Calculated properties

According to GGA-PBEsol, Sn2In2Ag3 [I4mm, No. 107] (-1% biaxial strain parallel to (001)) has an out-of-plane strain ε⊥ for the (001) orientation of 1.851 %. At the GGA-PBEsol level, scheelite-type MoCaO4 [I41/a, No. 88] (-1% biaxial strain parallel to (001)) shows an out-of-plane strain ε⊥ for the (001) orientation of 0.803 %. At the r²SCAN level, Al4Hf2Y [I4/mmm, No. 139] (-1.6% biaxial strain parallel to (001)) shows an out-of-plane strain ε⊥ for the (001) orientation of 1.279 %. At the r²SCAN level, Ba4Mg3Zn [P4/mmm] (+2.4% biaxial strain in the (001) plane) shows an out-of-plane strain ε⊥ for the (001) orientation of -2.754 %. At the GGA-PBEsol level, Ga2AuRh4Fe [P4/mmm, No. 123] (+1.5% biaxial strain parallel to (001)) shows an out-of-plane strain ε⊥ for the (001) orientation of -2.722 %. At the GGA-PBEsol level, SnRh2U2 [P4/mbm, No. 127] (+1.5% biaxial strain parallel to (001)) shows an out-of-plane strain ε⊥ for the (001) orientation of -2.051 %. According to r²SCAN, AuCoBa2N [P4/mmm, No. 123] (-0.5% biaxial strain parallel to (001)) has an out-of-plane strain ε⊥ for the (001) orientation of 0.113 %. According to r²SCAN, Ti3AuIn2 [P4/mmm] (+1.5% biaxial strain in the (001) plane) has an out-of-plane strain ε⊥ for the (001) orientation of -1.535 %. At the GGA-PBEsol level, Sc4CoCu3 [P4/mmm] (-2.4% biaxial strain in the (001) plane) shows an out-of-plane strain ε⊥ for the (001) orientation of 3.003 %. At the r²SCAN level, Hf2OCl5 [I4/mmm, No. 139] (-1% biaxial strain parallel to (001)) shows an out-of-plane strain ε⊥ for the (001) orientation of 0.297 %. According to r²SCAN, CuAgCs2Br6 [I4/mmm, No. 139] (+2% biaxial strain parallel to (001)) has an out-of-plane strain ε⊥ for the (001) orientation of -0.885 %. According to r²SCAN, Zn2Rh4TiGe [P4/mmm, No. 123] (+2% biaxial strain parallel to (001)) has an out-of-plane strain ε⊥ for the (001) orientation of -2.560 %.